Calculated properties

Q: What does DFT-r2SCAN give for C transport along the coincidence interface of Mo(110) with TiN(111), Ti-terminated (commensurate 14:13 interface supercell, rotated 0.8°, TiN strained 0.2%/-2.7%) (remark: this method missed its lab check; an idealized interface)?
A: The relative energy of substitutional C, referenced to the most stable C state there is 2.90 eV and the energy penalty for interstitial occupancy by C relative to its most stable state there is 0.00 eV.